DFT results

When rhombohedral BiSb2As (space group R3m) is calculated with r2SCAN+rVV10, the Sb–As nearest-neighbor distance is 2.75 angstrom and the Bi–Sb nearest-neighbor distance is 2.93 angstrom.
We ran r2SCAN on cubic NbCoRuAl (space group F-43m) and found that its Co–Al nearest-neighbor distance is 2.63 angstrom, its Nb–Co nearest-neighbor distance is 2.63 angstrom and its Nb–Ru nearest-neighbor distance is 2.63 angstrom.
We ran r2SCAN on Ag6InAl2 (space group C2/c) and found that its Ag–Al nearest-neighbor distance is 2.73 angstrom and its Ag–In nearest-neighbor distance is 2.86 angstrom.
When tetragonal Ca2Cu7Zn (space group P-4m2) is calculated with r2SCAN, the dNN(Cu–Cu) is 2.36 angstrom, the Cu–Zn nearest-neighbor distance is 2.43 angstrom and the Ca–Cu nearest-neighbor distance is 3.06 angstrom.